Computed values

Ti at the Σ11 (332)[1-10] symmetric tilt grain boundary in bcc Mo, one solute atom per 0.93 nm²; r2SCAN (remark: not checked against measurements); segregation energy to the free surface, referenced to a substitutional solute in bulk Mo, most favourable site on either fracture surface (negative favours segregation): -0.15 eV